According to r2SCAN, Sn3Ge3Si6N16 (P1) (-0.75% biaxial strain in the (010) plane) (remark: doubtful) has a hole conductivity effective mass (directional harmonic mean) of 1.659 m0.

According to LAK, Al$_{2}$O$_{5}$Zr (#63) (+1% biaxial strain in the (001) plane) has a hole conductivity effective mass (directional harmonic mean) of 1.163 m0.